DFT results

## trigonal Hf3NbS8 (P-3m1)
optB88-vdW results
density of states N(E) averaged over approximately EF ± 0.4 eV: 0.219 states/eV per atom

## monoclinic La4SiAs2Se (P2/m), P substitutional on Si, 12.5% P
r2SCAN+SOC results
remark: doubtful: the average over energy may be far from the value at the Fermi level itself, and can even change the other way
density of states N(E) averaged over approximately EF ± 0.4 eV: 0.225 states/eV per atom

## cubic ZrNi4In (F-43m), Sn substitutional on In, 25% Sn
AM05 results
density of states N(E) averaged over approximately EF ± 0.4 eV: 0.865 states/eV per atom

## tetragonal Sc2Rh5ZnB2 (P4/mbm), Ga substitutional on B, 1 in 8
DFT-r2SCAN results
density of states N(E) averaged over approximately EF ± 0.4 eV: 0.358 states/eV per atom